DFT results

[r2SCAN meta-GGA] Y2Ru4BCP2 in C2/m: mean interatomic distance between carbon and its 2 nearest neighbouring atoms = 1.853 angstrom, mean interatomic distance between boron and its 2 nearest neighbouring atoms = 1.916 angstrom